Calculated properties

- Mg16ZnAl12 [I-43m], no spin: r²SCAN shear modulus 32 GPa, Young's modulus of elasticity 80.3 GPa